{"compound": "Pd6InSb (palladium indium antimonide)", "space_group": "P-6m2", "method": "r²SCAN", "formation energy from the elements [eV atom⁻¹]": -0.4}
{"compound": "BeHgS2", "space_group": "P-4m2", "system": "Al substituting for Be, 1 in 8", "method": "r2SCAN+SOC", "remark": "doubtful: it includes the strain energy of another functional's geometry", "ΔE_sub [eV]": 0.7}
{"compound": "Bi3Se3O", "space_group": "P63/m", "system": "neutral selenium monovacancy (V(Se)), relative to the pure elements, supercell of 28 atoms", "method": "LDA", "remark": "doubtful: it includes the strain energy of another functional's geometry", "formation energy E_f [eV]": 1.8}
{"compound": "BaPdGa", "space_group": "P63/mmc", "method": "r²SCAN", "near-Fermi-level density of states (DOS, window half-width ≈ 0.4 eV) [states/eV per atom]": 0.780}
{"compound": "ordered Sn0.25Si0.25Ge0.5Se2", "space_group": "C2", "method": "r²SCAN", "formation energy from the elements [eV atom⁻¹]": -0.4}
{"compound": "Y-Ag-In compound Y3AgIn5", "space_group": "P31m", "method": "r2SCAN+SOC", "near-Fermi-level density of states (DOS, window half-width ≈ 0.4 eV) [states/eV per atom]": 0.421}
{"compound": "Sr2PdCuAs2", "space_group": "P-6m2", "system": "(11-20) surface, 8.4 Å film", "method": "r2SCAN+rVV10", "E_vac − EF [eV]": 3.8}
{"compound": "Ti5Mn4Fe", "space_group": "P4/mmm", "system": "(101) surface, 8.6 Å film", "method": "r²SCAN", "remark": "doubtful", "mean nearest-neighbor separation [Å]": 2.535, "z_max − z_min of the slab's atomic positions [Å]": 8.687, "shortest nearest-neighbor distance [Å]": 2.454}
{"compound": "TiCu2Al", "space_group": "Fm-3m", "method": "EV93", "near-Fermi-level density of states (DOS, window half-width ≈ 0.4 eV) [states/eV per atom]": 0.455}
{"compound": "KAg3Te2 (potassium silver telluride)", "space_group": "C2/m", "system": "(110) surface, 8.6 Å thick film", "method": "HSE06", "calculated VBM–CBM gap [eV]": 1.6}
{"compound": "In4GaTe3Se2", "space_group": "R-3m", "method": "HSE06", "remark": "doubtful", "near-Fermi-level density of states (DOS, window half-width ≈ 0.2 eV) [states/eV per atom]": 0.404}
{"compound": "Au-Ag-In compound AuAg15In4", "space_group": "P4/mmm", "method": "v2-sregTM", "near-Fermi-level density of states (DOS, window half-width ≈ 0.4 eV) [states/eV per atom]": 0.304}